Crystal & System & Theory & Remark & TS energy w.r.t. neutral DB + H2(g) + h⁺ at E_VBM(4H-SiC) [eV] \\
\hline
O dangling bond (backed by one Si) near the interface of SiO2 on the polar faces of 4H-SiC & 3.3 Å into the amorphous SiO2 from interface 1, the Si face, (0001), of 4H-SiC against SiO2, total charge +1, reaction: among the atoms of O-H + H on an anion, a step that breaks Si-C, O-H and O-H and forms C-H and O-H & r²SCAN & one path at one site in one model; a more direct path may be much lower; an end point may not be fully relaxed; more than one step, with one saddle converged; the same calculation in HSE06 missed its lab check & -2.59 \\